Calculated properties

Zn4RhSc (F-43m), -1.2% uniaxial deformation along [001]
functional: PBEsol+DMFT
long-time d-shell moment in the paramagnet (maximum over sites): 0.002 Bohr magnetons
largest instantaneous d-shell magnetic moment: 1.110 Bohr magnetons

Mo3P (Pm-3n), at the lattice parameters of V3P
functional: PBEsol+DMFT
long-time d-shell moment in the paramagnet (maximum over sites): 0.000 Bohr magnetons
largest instantaneous d-shell magnetic moment: 1.710 Bohr magnetons
m*/m_band: 1.074

TiSiC2 (P-4m2), +2% uniaxial deformation along [001]
functional: PBEsol+DMFT
long-time d-shell moment in the paramagnet (maximum over sites): 0.000 Bohr magnetons
largest instantaneous d-shell magnetic moment: 1.461 Bohr magnetons

RhIr (R-3m)
functional: PBEsol+DMFT
long-time d-shell moment in the paramagnet (maximum over sites): 0.107 Bohr magnetons
largest instantaneous d-shell magnetic moment: 1.287 Bohr magnetons
m*/m_band: 1.101